## triclinic Hg₃PoF₆ [P1, triclinic]
optB86b-vdW results
ΔEf: -1.61 eV per atom

## tetragonal BaRe₂P₂ [I4/mmm, tetragonal]
r²SCAN results
ΔEf: -0.63 eV per atom

## hexagonal CaNbAsSe [P6₃mc, hexagonal]
HSE results
ΔEf: -1.16 eV per atom

## tetragonal Li₂CdSnTe₄ [I4̄2m, tetragonal]
HSE results
ΔEf: -0.68 eV per atom

## tetragonal Hf₂Zn [I4/mmm, tetragonal]
r²SCAN results
ΔEf: -0.20 eV per atom

## tetragonal BaS₂ (barium disulfide) [I4/mcm, tetragonal]
r2SCAN+rVV10 results
ΔEf: -1.67 eV per atom

## cubic ThCd₃ [Pm3̄m, cubic]
r²SCAN results
ΔEf: -0.10 eV per atom

## monoclinic Al₂Ge₂O₇ [C2/m, monoclinic]
HSE results
ΔEf: -2.26 eV per atom

## La4Si3 [I-43d]
r²SCAN results
ΔEf: -0.76 eV per atom

## tetragonal RbAg₂VO₄ [I4̄2m, tetragonal]
r²SCAN results
ΔEf: -1.63 eV per atom

## triclinic Zr₂HS₃Br₃ [P1, triclinic]
r2SCAN+rVV10 results
ΔEf: -1.40 eV per atom

## rhombohedral BeNF₇ [R3m, rhombohedral]
optB86b-vdW results
ΔEf: -1.33 eV per atom

## orthorhombic BaTb₂CoO₅ [Immm, orthorhombic]
r²SCAN results
ΔEf: -3.06 eV per atom

## orthorhombic Ba₈Hf₇TiO₂₄ [Amm2, orthorhombic]
r²SCAN results
ΔEf: -3.62 eV per atom

## V2WOs2Si [P4/mmm]
GGA-PBEsol results
ΔEf: -0.32 eV per atom

## triclinic HgZnPO₄ [P1̄, triclinic]
r²SCAN results
ΔEf: -1.80 eV per atom